1. zincblende carborundum, O interstitial, charge-neutral: r2SCAN + T-matrix (remark: not checked against measurements; rough, as an atom is too loosely held to be harmonic) phonon-scattering resonance frequency f_res 0.81 THz
2. the reaction Ta(NH)Br2* → TaBr2* + NH* on N-terminated ε-TaN(10-11): rev-vdW-DF2 (remark: the saddle has no imaginary mode on a rigid slab) Ta-N bond length in the transition state (breaking bond) 3.09 Å, net Bader charge on the adsorbate in the activated complex -0.58 e, ZPVE correction to the forward barrier height -0.01 eV
3. cubic NiAl (nickel monoaluminide) in Pm-3m, Pd impurity, Δμi ≤ 0 and vacancy E_f ≥ 0 as the only bounds on the rich limits, no limits from other compounds: r²SCAN (remark: this method missed its lab check; this route is in doubt) Ni-rich equilibrium activation enthalpy of diffusion via V_Ni, with its most stable site as the zero of energy 3.93 eV, Ni-rich equilibrium activation enthalpy of diffusion via V_Al, with its most stable site as the zero of energy 3.04 eV, Al-rich equilibrium activation enthalpy of diffusion via V_Ni, with its most stable site as the zero of energy 2.73 eV, Al-rich equilibrium activation enthalpy of diffusion via V_Al, with its most stable site as the zero of energy 6.07 eV
4. the gas-phase ion-pair formation e⁻ + SiMe(OEt)3 → Si(OEt)3⁺ + CH3⁻ + e⁻: PBE0-D3(BJ)//ωB97X-D3(BJ) (remark: not checked against measurements) thermodynamic threshold energy at 0 K 9.94 eV
5. gas-phase reaction VO(OtBu)3 → VO(OtBu)2 + OtBu: ωB97M-V//PBE0-D3(BJ) (remark: not checked against measurements; unsure, as CCSD(T) disagrees) BDE at 298 K 349.3 kJ mol⁻¹, free energy change ΔG for the reaction at 298 K, 1 bar 278 kJ mol⁻¹, free energy change ΔG for the reaction at 500 K, 1 bar 227 kJ mol⁻¹, free energy change ΔG for the reaction at 700 K, 1 bar 178 kJ mol⁻¹
6. gaseous RuH2(CO)⁺, doublet, rearranged, cation of: carbonyldihydridoruthenium: r2SCAN-D4//ωB97X-D3(BJ) (remark: a ground state's spin is unsure) quartet-state electronic energy with respect to the doublet state 0.17 eV
7. three-step Ru(butadiene)(ethylbenzene)/O3/H2 thermal ALD process for Ru on Ru(0001), doses: 10 Pa for 2 s then 100 Pa for 10 s then 100 Pa for 10 s, with 5 s purges, PhEt: ethylbenzene: a mean-field microkinetic model on RPBE//rev-vdW-DF2 (worse than guessing on published processes) (remark: this model missed its lab check; the precursor already loosens a ligand as it lands; the model has no sink for the precursor's carbon, so any that stays limits growth; no sign that the precursor is stable; near this end, etching may be this functional's error) atomic layer deposition window, upper temperature (scanned 50–400 °C) 350 °C
8. surface pair a-Si3N4 (NH2 at 4.3 nm⁻², NH at 4.3 nm⁻²) versus a-SiO2 (OH at 4.1 nm⁻²), initial uptake of tricarbonyl(trimethylenemethane)ruthenium after the inhibitor acetic acid (100 Pa; a layer with a one-molecule gap in each cell wherever it stays), at 10 Pa precursor: transition-state theory on HSE06-D3(BJ)//r2SCAN+rVV10 (no better than guessing on published processes) (remark: r2SCAN+rVV10 missed its lab check on sticking probabilities; first steps on ideal surfaces, not a film's selectivity; one patch of a glass that a learned potential made; the limits are for a further step that takes 1 s or no time; the reference surface relaxed to a lower form; the slab has a lower form; this approach missed its lab check on selectivity; uptake on Si3N4 may be too low) lower limit of the base-10 logarithm of the rate of uptake on Si3N4 relative to that on SiO2 at 150 °C -3.0, lower limit of the base-10 logarithm of the rate of uptake on Si3N4 relative to that on SiO2 at 250 °C -2.8, upper limit of the common logarithm of the ratio of the uptake rate on Si3N4 to that on SiO2 at 150 °C -1.2, upper limit of the common logarithm of the ratio of the uptake rate on Si3N4 to that on SiO2 at 250 °C 1.6
9. amorphous In-Ga-Zn oxide (In:Ga:Zn = 2:3:1), O atom (bonded to 4 In; 2.33 Å from the defect) at an O vacancy holding two H (charge 0; as two H on metals; the missing O was bonded to 2 In, 1 Ga and 1 Zn; nearest metals In at 1.8 Å, Ga at 2.1 Å, Zn at 2.4 Å, In at 2.4 Å and In at 3.4 Å): LAK on r2SCAN geometries (remark: such values missed their lab check; a learned potential made the glass) ¹⁷O quadrupole coupling C_Q (eQV_zz/h) 3.69 MHz
10. amorphous SiO2 with 4.1 OH per nm², reaction O-H* + O-Zr(C5H5)(NMe2)2* → (O)2Zr(C5H5)(NMe2)* + HNMe2 (later ligand exchange; following O-H* + ZrCp(NMe2)3 → O-Zr(C5H5)(NMe2)2* + HNMe2; the grafted Zr is bonded to one O of the surface), 1.45 nm² cell: transition-state theory on RPBE//r2SCAN+rVV10 (remark: r2SCAN+rVV10 missed its lab check on barriers; one patch of a glass that a learned potential made) log10[k(100 °C)/s⁻¹] 7.2, log10[k(200 °C)/s⁻¹] 8.4, log10[k(300 °C)/s⁻¹] 9.2, log10[k(400 °C)/s⁻¹] 9.7
11. C2H5_ad → CH3CH_ad + H_ad on TiSi2(021) (C49 phase, Si termination, axes b > c > a): optB88-vdW//rev-vdW-DF2 (remark: not checked against measurements) energy of reaction with all species adsorbed separately 0.47 eV
12. doubly H-occupied O vacancy in amorphous indium gallium oxide (In/Ga = 1/2), average over sites: HSE06 (relaxed in HSE06) + transition-state theory with r2SCAN prefactors (remark: a learned potential made the glass; not checked against measurements; a larger cell would probably lower r2SCAN's barrier at some sites) log10 of the lowest-barrier hop rate per second, two H on metals → H2, charge 0, 100 °C -10.7, log10 of the lowest-barrier hop rate per second, two H on metals → H2, charge 0, 250 °C -3.6, log10 of the lowest-barrier hop rate per second, two H on metals → H2, charge 0, 400 °C 0.4
13. decomposition of surface-bound CH2NCH to surface-bound CH2N and CH on silicon-terminated tetragonal MoSi2(112): rev-vdW-DF2 (remark: this method missed its lab check; the surface itself rearranges) reaction barrier measured from the adsorbed reactant 1.46 eV
14. ZrO2 (polar orthorhombic Pca2₁) doped with Er on 6.25% of the cation sublattice and charge-balanced by vacancies on 1.56% of O sites, (001) film, -2% biaxial strain, Zr30Er2O63 SQS cell, single domain, axis 1 = long axis, axis 3 ∥ P (fluorite reference): r2SCAN+rVV10 (remark: not checked against measurements) e31 -0.42 C/m2, e32 -1.97 C/m2, e15 0.03 C/m2, e24 0.84 C/m2
15. loss of one H atom from adsorbed AlH2I to the Mo(110) surface, leaving AlHI* and H*: r2SCAN+rVV10//rev-vdW-DF2 (remark: this method puts whole depositions too far uphill; a bond is so stretched that an adsorbate may be little more than its pieces; an adsorbate has partly split) energy of reaction with all species adsorbed separately -0.04 eV
16. gaseous tetrakis(dimethylamino)silane (Si(NMe2)4), Si atom (bonded to 4 N), free gas-phase molecule: HSE06 ΔSCF on r2SCAN+rVV10 geometries Si 2p3/2 XPS binding energy on the vacuum scale with single-line experimental calibration 106.15 eV, ΔBE(Si 2p3/2) vs. gas-phase SiH4 (reference Si bonded to 4 H) -0.95 eV
17. anatase-phase TiO2 in which silicon replaces 1 of the titanium atoms in 16 formula units, stress-free, space group P-4m2, the ideal anatase cell's axes a ≤ b, single domain at 0 K and fixed strain: r2SCAN+rVV10 with PBEsol's Born charges and ε∞ (remark: this method missed its lab check) εr along b between E = −1 and +1 MV/cm 49.7, field-induced polarization along b at 1 MV/cm 4.31 μC/cm2, stored energy density ∫E dP from 0 to 1 MV/cm along b 2.15 J/cm³
18. Y:AlN (layered hexagonal, held planar, 8.33 cat.% Y, full dopant columns along [0001]), unstrained Al44Y4N48 supercell: GGA-PBEsol (remark: the same calculation in HSE06 missed its lab check) computed Eg (counting any defect levels) 2.57 eV
19. bare Cu(111) surface, HfCl4 adsorbed on a full inhibitor layer of hexanethiol (bound by HexSH → C6H13S* + ½ H2; 6.1 per nm²), cell footprint 1.48 nm²: r2SCAN+rVV10 d(Hf_mol···H_inh), shortest 2.91 Å, vertical distance of the precursor's Hf above the undisturbed layer's highest heavy atom 3.7 Å, Bader charge of the adsorbate -0.02 e
20. nitrogen incorporated in place of oxygen in the amorphous Ga2O3 network, Q = 0, N coordination: 3 × Ga at 1.89, 1.92, 1.92 Å: r²SCAN (remark: a learned potential made the glass) q_Bader of that N -1.18 e
21. aluminum in place of an titanium atom in amorphous Ti42Si8N50, average over sites: PBEsol on r2SCAN geometries (remark: not checked against measurements; a learned potential made the glass; some hops differ from the host atom's; sites were chosen for an easy hop of the host's atom) E_bind to an adjacent Ti vacancy (> 0 for attraction) 0.26 eV
22. one Ti atom on free-standing pristine monolayer 1H-NbS2, where it lands, in a periodic sheet of 48 atoms: rev-vdW-DF2 adatom-side work function 5.42 eV
23. rhodium in place of an tantalum atom in amorphous Ni50Ta50, average over sites: RPBE on r2SCAN geometries (remark: not checked against measurements; a learned potential made the glass; only 2 sites gave a value; sites were chosen for an easy hop of the host's atom) E_bind to an adjacent Ta vacancy (> 0 for attraction) -0.35 eV, jump barrier into an adjacent tantalum vacancy 0.57 eV
24. non-crystalline In-Zn oxide of metal composition In:Zn = 1:3, Zn atom (neighbours O at 1.84, 1.89 and 1.97 Å; nearest metal Zn at 2.80 Å; 2.35 Å from the defect) at an O vacancy (charge +2; the missing O was bonded to 2 In and 1 Zn; nearest metals In at 2.3 Å, Zn at 2.3 Å, In at 2.7 Å, Zn at 2.8 Å and Zn at 2.9 Å): r²SCAN (remark: not checked against measurements; a learned potential made the glass; without the cell's charged background, about 0.2 eV higher per unit of positive charge; with the core hole its sign may differ) Zn 1s binding energy shift without final-state effects, relative to the Zn average in the defect-free film 0.83 eV, Zn 1s binding energy shift in the initial-state approximation, relative to the same atom without the defect 1.26 eV